{"formula": "MnPd3Sn", "sg": "C2/c", "xc": "r2SCAN", "V/N [Å^3/atom]": 16.0}
{"formula": "Fe4CoB2P", "sg": "I4/mcm", "xc": "HSE06", "computed electronic band gap [eV]": 0.00}